DFT results

With rev-vdW-DF2, we obtain for the splitting of surface-bound SiFN(CH₃)₂ into surface-bound N(CH₃)₂ and SiF on the Si-terminated (210) face of HfSi (b shortest, a longest) (remark: this method missed its lab check; the saddle has no imaginary mode on a rigid slab) a forward activation barrier from the adsorbed reactant of 1.11 eV.

Calculations on a near-interfacial O vacancy in the Al₂O₃/InAs(001) heterostructure (In-terminated substrate) (1.8 Å into the amorphous Al2O3 from interface 2, the lower cation-terminated (001) face of InAs against Al2O3, at a site bonded to 3 Al, Fermi level at the VBM of InAs, against O2 molecules) with HSE06 (remark: one site in one model; the defect moves or rebonds away from this site; not converged with the cell's size; a lower structure may be missing; not checked against measurements) yield a defect formation energy in charge state +2 of 0.73 eV.